Computed values

Si in Fd-3m, Tl on Si's site at the 30° Shockley partial, Burgers vector 1/6⟨112⟩, line along ⟨110⟩, glide plane (111), core structure: glide set, with its core atoms paired along the line, one defect per 15.4 Å of line / r2SCAN meta-GGA / nearest-neighbor distance of Tl at the dislocation core, charge state -1 2.54 Å / Loewdin partial charge of the thallium atom at the dislocation core, for overall defect charge -1 -0.20 e / lowest-energy site to core center distance (q = -1) 3.2 Å / ΔV/V (Voronoi) of its most favorable site in the clean core (q = -1) 5.3 %